Computed values

SevenNet-l3i5 (machine-learned potential) run on ZrPCl (space group P3m1, trigonal), neutral chlorine vacancy, referenced to the elemental phases, 27 atoms per supercell, biaxial ε∥ = +0.8% in (0001) (remark: doubtful: it includes the strain energy of another functional's geometry) finished: ΔEf = 3.15 eV